substitutional Cu on the Ni site at the NiAl(110)/Ru(0001) coincidence interface (one solute atom per 0.93 nm², matched at 8:15 surface cells, rotated by 30°, Ru strained by -0.2% and -2.2%) was studied in DFT (r2SCAN) (remark: not checked against measurements; an idealized interface, with no sites tried inside the Ru; the conductor would break within itself first), where its ΔE_seg^FS from substitutional bulk NiAl sites, solute on the Ru fracture surface (negative = bound) equals 0.92 eV.